crystal	space group	method	remark	formation energy per atom [eV/atom]
ZrWSe4	P2/m, no. 10	optB88-vdW	-	-0.79
Pb3SnF10	Pmmm, no. 47	PET-MAD-S 1.6 (machine-learned potential)	-	-2.56
BiMn2SbO6	R3, no. 146	DFT-PBE	-	-1.43
HfMo2N3	Cm, no. 8	DFT-PBE	doubtful: it includes the strain energy of another functional's geometry	-0.82